Crystal  Symmetry  System  Method  Remark  Surface energy [J/m2]
Pt5In3  Cmmm  (110) facet  r2SCAN  -  1.28
BaSiSe2S  Pnma  (001) facet  r2SCAN  -  0.31
Tl2MgO4  Fd-3m  (210) facet  r2SCAN  -  0.92
LuScMg4Rh4  Cmmm  (010) facet  r2SCAN  -  0.60
GaIr2O6  P42/mnm  (210) facet  r2SCAN  -  1.88
RbLaTi2O6  Pm-3m  (110) facet  r²SCAN+rVV10  -  1.44
KLa4InTe4  P2/m  (113) facet  r²SCAN+rVV10  -  0.55
Rb2HgH4  Fddd  (111) surface  r2SCAN  -  0.17
BeAl2SiO6  Pmna  (010) facet  r2SCAN  -  1.62
Pt2MoP7F24  R3m  (10-14) facet  r²SCAN+rVV10  -  0.13
LiAlSiTe2Se2  C2  (001) facet  r²SCAN+rVV10  -  0.54
KAu4In6  P-6m2  (11-20) surface  r2SCAN  -  0.57
Ba3AuI5  P-6m2  (20-21) surface  r²SCAN+rVV10  -  0.37
ThTe  I41md  (001) surface  r²SCAN+rVV10  -  1.04
CrICl  Pmmn  (012) facet  r²SCAN+rVV10  -  0.14
CrSi11O25  P2  (111) facet, spin-unpolarized  r2SCAN  may be polar  1.58
Mg3HgSe4  Pm-3m  (310) surface  r²SCAN+rVV10  -  0.58
Ca2BeZn3P4  C2/m  (22-1) facet  r2SCAN  -  0.54
calcium ferrite-type SrIn2O4  -  (100) facet  r2SCAN  -  1.19
SrYGaGeO6  Pc  (11-2) surface  r²SCAN+rVV10  -  1.55
HfMo7  C2/m  (22-1) facet  r2SCAN  -  2.82
Li6UHf2N6  P-31m  (0001) facet  r2SCAN  -  0.38
Bi3Mn2SbSeS7  Cm  (51-5) facet  r²SCAN+rVV10  -  0.52
MgZnS2  Pna21  (120) surface  r2SCAN  -  0.56